DFT results

With DFT (r2SCAN), we obtain for triclinic EuMo<sub>6</sub>S<sub>8</sub>(010) surface (terminated by a half-occupied layer of Eu, with S beneath) a work function of 4.58 eV.